First-principles data

Compound & Case & Functional & Remark & Vacuum level with the adsorbate relative to that of the adsorbate-free surface [eV] \\
\hline
bare m-ZrO$_{2}$($\bar{1}$11) surface & intact adsorbed MoOCl4, adsorption density 0.75 nm⁻² & r2SCAN on r2SCAN+rVV10 geometries & partly dissociated, with a bond stretched by over 18% & 0.81 \\
surface-hydroxylated (0001) α-Al$_{2}$O$_{3}$ (areal density of bridging OH = 15.3 nm⁻²) & adsorbed product of the step O-H* + VO(OiPr)3 → O-VO(OiPr)2* + iPrOH, adsorption density 0.73 nm⁻² & r2SCAN on r2SCAN+rVV10 geometries & the product may have lower forms & -0.11 \\
F-terminated monoclinic HfO$_{2}$(001) (7.6 bridging F/nm²) & intact adsorbed SiMe3(NHSiMe3), adsorption density 0.95 nm⁻² & r2SCAN on r2SCAN+rVV10 geometries & one of several forms of this termination; the surface is metastable, as it has a lower form & -0.75 \\
Si(100)-(2×1) with two H atoms per dimer, one at each end & adsorbed product of the step Si-H* + Ni(acac)2 → Si-Ni(acac)* + Hacac, adsorption density 0.85 nm⁻² & r2SCAN on r2SCAN+rVV10 geometries & the product may have lower forms & -0.44 \\
hydroxylated anatase TiO2(001), with 4.7 terminal OH per nm² & intact adsorbed HfF4, coverage 0.78 per nm² & r2SCAN on r2SCAN+rVV10 geometries & the real surface's full reconstruction is left out & 0.07 \\
OH-terminated amorphous SiO$_{2}$ (4.1 OH nm⁻²) & adsorbed product of the step O-H* + O-AlBr2* → (O)2AlBr* + HBr (earlier: AlBr3 monomer binds at O-H and loses Br as HBr), adsorption density 0.69 nm⁻² & r2SCAN on r2SCAN+rVV10 geometries & one small patch, and a learned potential made the glass; the surface is metastable, as it has a lower form; the product may have lower forms & 0.40 \\
ZnO(10$\bar{1}$0) (wurtzite, clean surface) & reacted HCl (split into Cl (on Zn) and H (on O)), adsorption density 0.75 nm⁻² & r2SCAN on r2SCAN+rVV10 geometries & other products may be lower & 0.10 \\